Calculated properties

| formula | space group | case | method | remark | result |
|---|---|---|---|---|---|
| PbHgTe2 | Pmn21 | external pressure of 1 GPa | r²SCAN+SOC | - | mean atomic volume 33.1 Å³/atom |
| Mg2Hg4S3Se3 | P2/m | - | AM05 | - | average DOS within approximately ±0.4 eV of the Fermi level 0.263 states/eV per atom |
| Li5Ag | P-62m | - | DFT (PBEsol) | - | elastic modulus C33 48.87 GPa; elastic modulus C44 9.28 GPa; isotropic Poisson ratio (VRH) 0.320; polycrystalline longitudinal sound velocity 3.867 km s⁻¹; speed of sound (shear waves, polycrystal) 1.991 km s⁻¹; Debye temperature (elastic) 257.0 K |
| Sr3PbS4 | Pmmm | - | r²SCAN+rVV10 | doubtful: it includes the strain energy of another functional's geometry | formation energy per atom -2.08 eV atom⁻¹ |